* an adatom of Cl on free-standing monolayer 2H-WSe2: hybrid DFT (HSE06) (remark: such sites, shapes and spins missed their lab check) net spin magnetic moment (q = +1) 0.0 μB, d_min(Cl–Se) in charge state +1 2.17 Å, out-of-plane height of Cl above the monolayer's outer atomic plane in the +1 charge state 1.98 Å, atomic charge of Cl by Bader partitioning, total charge +1 -0.28 e, net spin magnetic moment (q = 0) 1 μB, d_min(Cl–Se) in charge state 0 2.58 Å
* interstitial vanadium inside the layer in free-standing monolayer 2H-MoTe2: hybrid DFT (HSE06) (remark: such sites, shapes and spins missed their lab check) net spin magnetic moment (q = +1) 0.0 μB, d_min(V–Mo) in charge state +1 2.40 Å, atomic charge of V by Bader partitioning, total charge +1 0.92 e, net spin magnetic moment (q = 0) 1 μB, d_min(V–Mo) in charge state 0 2.42 Å, atomic charge of V by Bader partitioning, total charge 0 0.92 e